compound & symmetry & system & method & remark & calculated lowest direct bandgap [eV] \\
\hline
YbH$_{2}$O$_{2}$Cl & P2$_{1}$/m, No. 11 & - & HSE06 & doubtful; 4f levels left out & 6.269 \\
YInSe2 & R3m & (11-20) surface, 6.1 Å film & r2SCAN+SOC & - & 1.684 \\
Cu$_{2}$GeS$_{2}$Se(010) slab & Imm2, No. 44 & d$_{slab}$ = 22.4 Å & HISS & - & 1.158 \\
ordered In$_{0.75}$Ga$_{0.25}$P$_{0.25}$As$_{0.75}$(11-20) slab & P3m1, No. 156 & d$_{slab}$ = 8.4 Å & HSE06 & - & 1.902 \\